a shorted metal-ferroelectric-metal structure of Pca2_1 ZrO2(001) with Re(0001) as top and bottom electrodes (8 cation layers thick, hcp Re strained to match the film, abrupt interfaces, single domain, polarization relative to cubic fluorite) was studied in self-consistent HSE06 on r2SCAN+rVV10 geometries (remark: the same calculation in HSE06 missed its lab check; the electrode is strained by up to 6.0%; a hybrid is unreliable in the metal), where its Φ_n (P pointing away from the interface) equals 1.81 eV, its electron barrier height for polarization directed toward the interface equals 2.81 eV, its Schottky barrier for holes Φ_Bp (P away from the contact) equals 3.77 eV and its hole SBH at the interface on the head side of the polarization vector equals 2.76 eV.

A defect pair of O-site Cl and Al-site Ge (Cl_O–Ge_Al) in sapphire (alumina) (ground-state configuration in each charge state) was studied in DD-r2SCAN (remark: not checked against measurements), where its Ω_rel for q = -2 with E_F at the valence-band maximum equals 30.2 Å3, its relaxation volume for q = -2, E_F at the CBM equals 14.1 Å3, its formation energy shift per percent of tensile biaxial (001) strain, q = -2, at E_F = E_V equals -1046 meV/%, its strain derivative of the defect formation energy for uniaxial stress along [100] (tensile strain positive), charge state -2, E_F at the VBM, minimum over defect orientations equals -409 meV/% and its strain coefficient of the formation energy (tension positive) for uniaxial loading along [100] with free lateral relaxation, most positive over orientations, charge -2, Fermi level at E_V equals -314 meV/%.

A surface O atom (bonded to 2 Ga, and to Al of the adsorbate; 1.8 Å below the adsorbate-free surface's top heavy atom) beside the adsorbed product of the step O-H* + AlMe3 → O-AlMe2* + CH4 on hydroxylated β-Ga2O3(010), with 5.8 terminal OH and 5.8 bridging OH per nm² (coverage 0.73 per nm²) was studied in r2SCAN on r2SCAN+rVV10 geometries (remark: the product may have lower forms), where its ground-state Bader charge of O equals -1.39 e and its net Bader charge of the core-ionized oxygen atom, core-hole charge included equals -0.82 e.

Within RPBE, Zn segregant at the coincidence interface between Mo(110) and β-Si3N4(0001) (one solute per 1.05 nm² of interface, lattice-matched at 15:2 surface cells with a 19.5° twist, mismatch strain of 3.6% and 1.5% taken up by Si3N4) (remark: the same calculation in r2SCAN missed its lab check; an idealized interface, with no sites tried inside the Si3N4; the fracture surfaces are metastable; the parted face has a broken bond, near which the guest sits; includes a transfer of charge that parted faces wouldn't have) is found to have a solute-induced change in the work of separation per solute atom in the Rice-Wang model, solute on the Si3N4 side after fracture (negative = embrittling) of -1.62 eV.

A Si atom (bonded to 3 H and Si, and to O of the surface) of intact adsorbed Si2H6 on hydroxylated w-ZnO(0001) with a bridging OH coverage of 5.6 nm⁻² (coverage = 0.92/nm2) was studied in r2SCAN ΔSCF on r2SCAN+rVV10 geometries (remark: its lab check passed, but had no case like this; the slab has an unscreened polarization field; the slab's own field lowers the top's lines by roughly 0.2 eV against the substrate's; at best metastable, as a reacted form is lower; a bond of the surface opens), where its binding energy E_b of the silicon 2p3/2 level with respect to the vacuum level of the surface without adsorbates (calibrated to one measured line) equals 104.19 eV.

Within HSE06-D3(BJ)//r2SCAN+rVV10, the reaction Zr* + 4 F* + 3 Htfac(g) → Zr vacancy + ZrF(tfac)3(g) + 3 HF(g) (tfac = trifluoroacetylacetonate) at a top Zr atom (originally bonded to 6 F) on β-ZrF4(100) (1.54 nm² cell) (remark: r2SCAN+rVV10 missed its lab check on which materials etch) is found to have an overall reaction energy, normalized per atom removed of 2.85 eV.

the reaction of adsorbed Al(CH3)3 with adsorbed ZrCl4 to adsorbed Al(CH3)3Cl and adsorbed ZrCl3 on Al-terminated D0₂₃-ZrAl3(110) was studied in RPBE//rev-vdW-DF2, where its ΔE‡ from the separately adsorbed reactants equals 1.58 eV.

Within r2SCAN, an O atom (bonded to 2 In and 2 Zn; 3.32 Å from the defect) at an O vacancy (charge +2; the missing O was bonded to 2 In and 1 Zn; nearest metals Zn at 2.1 Å, In at 2.4 Å, In at 2.8 Å, Zn at 3.1 Å and Zn at 3.1 Å) in amorphous In-Ga-Zn-O (In:Ga:Zn = 2:1:3) (remark: not checked against measurements; a learned potential made the glass; includes a lasting rearrangement of the glass; without the cell's charged background, about 0.2 eV higher per unit of positive charge; with the core hole its sign may differ) is found to have an O 1s binding energy shift without final-state effects, relative to the O average in the defect-free film of 0.01 eV and a defect-induced initial-state shift in the O 1s binding energy of the same atom of -0.01 eV.

gaseous TiCl3(NH3) (name: amminetrichlorotitanium) was studied in binary-encounter-Bethe (BEB) theory on G0W0 levels//ωB97X-D3(BJ) (remark: not checked against measurements), where its maximum total electron-impact ionization cross section equals 17.4 Å² and its electron impact energy at maximum σ_ion equals 70 eV.

the [Ce(NO3)(H2O)7]2+ cation in aqueous media (capped square antiprismatic, doublet, ligand bound by 2 O; ligand, in any protonation state: nitrate) was studied in ωB97M-V/SMD//B3LYP-D4 with 12 explicit outer waters, where its total intrinsic atomic orbital (IAO) charge on the outer waters equals 0.63 e.

Within r2SCAN, C on N's site with added H near the interface of Al2O3 on GaN(0001) (1.5 Å deep in GaN, interface 1, Ga-face (0001) GaN/Al2O3) (remark: one site in one model; its depth differs with its charge; not checked against measurements) is found to have a detachment energy of hydrogen as a free atom, with the charge state staying at +1 of 4.29 eV, a detachment energy of hydrogen as a free atom, with the charge state staying at 0 of 3.70 eV, an E_bind(H) (isolated-atom reference, exothermic positive, E_F at midgap of GaN) of 2.91 eV and a H removal energy referenced to the free atom at E_F = E_v + E_g of GaN (positive if bound) of 1.73 eV.

Within a mean-field microkinetic model on rev-vdW-DF2 (worse than guessing on published processes), thermal ALD of CoSi2 on Co/Si-terminated CoSi2(110) from Co(iPr-dad)2, then SiH4 (doses: 10 Pa for 2 s then 100 Pa for 10 s, with 5 s purges, iPr-dad: 1,4-diisopropyl-1,4-diazabutadiene) (remark: this model missed its lab check; the model has no sink for the precursor's carbon, so any that stays limits growth; no growth of CoSi2, with solid SiC favoured; that may be false, as this functional puts deposition too far uphill) is found to have a net Co atom uptake per ALD cycle at 200 °C of 0.00 atoms/nm², a net Si atom uptake per ALD cycle at 200 °C of 0.00 atoms/nm², a net Co atom uptake per ALD cycle at 400 °C of 0.00 atoms/nm² and a net Si atom uptake per ALD cycle at 400 °C of 0.00 atoms/nm².

An N atom (in C12H31MoN4; bonded to 2 C and Mo; accepting an H bond from O) of reacted Mo(NtBu)2(NMe2)2 (turned into C12H31MoN4 (with H from the slab, on O)) on Si(100)-(2×1):H,OH with one of each on every dimer and all OH along the same edge of the row (coverage = 0.42/nm2) was studied in PBEsol ΔSCF on r2SCAN+rVV10 geometries (remark: not checked against measurements; the surface is metastable, as it has a lower form; other products may be lower), where its shift in N 1s binding energy relative to N bonded to 2 C and Mo in the gas-phase Mo(NtBu)2(NMe2)2 molecule equals -0.75 eV.

Within PBEsol ΔSCF on r2SCAN+rVV10 geometries, an O atom (in CHO2; bonded to C, and to Hf of the surface; one of 2 alike) of reacted HCOOH (split into CHO2 (on Hf) and H (on O)) on a-HfO2 with F coverage of 6.7 nm⁻² (coverage = 0.84/nm2) (remark: its lab check passed, but had no case like this; one small patch, and a learned potential made the glass; the surface is metastable, as it has a lower form; other products may be lower) is found to have a binding energy E_b of the oxygen 1s level with respect to the vacuum level of the surface without adsorbates (calibrated to one measured line) of 537.50 eV and a binding energy offset of the oxygen 1s photoemission peak from the substrate's own peak of 1.72 eV.

Within r2SCAN with HSE06 band edges, B-site Cd (Cd_B) in monoclinic Al7BN8 (Cm) (atomically ordered alloy) (remark: this method missed its lab check on levels) is found to have a zero-phonon line for electron capture in charge state 0 of 4.07 eV, a Franck–Condon shift for electron capture at charge 0 of 0.45 eV, a mean phonon energy of the q → q − 1 electron-capture transition with q = 0 of 84 meV, a lower bound on the HR factor for electron capture at charge 0 of 5.3, a classical nonradiative multiphonon (NMP) barrier for electron capture in charge state 0 of 7.32 eV and a full width at half maximum of the emission band at 300 K for electron capture at charge 0 of 0.48 eV.

Within rev-vdW-DF2, the HI adsorbate on a tetragonal WSi2(112) slab with Si termination and a pre-existing F adlayer of 14.5 atoms nm⁻² (A = 1.24 nm²) (remark: the surface itself rearranges; the layer rearranges into a lower form than its reference; the layer has a lower arrangement that the search missed; may include a further rebuilding of the surface) is found to have an internal I-H bond length of the adsorbate of 1.63 Å.